compound, symmetry, case, method, isochoric heat capacity [MJ/(m³ K)]
Cs3Mo4O16P3, "P1, triclinic", 600 K, r2SCAN+U, 1.88
WSrF6, "P-1, triclinic", 300 K, r2SCAN+U, 2.27
LiSrCoF6, P21/c, at 300 K, r2SCAN+U, 2.72
Fe2SiO4, R-3, at 300 K, r2SCAN+U, 2.97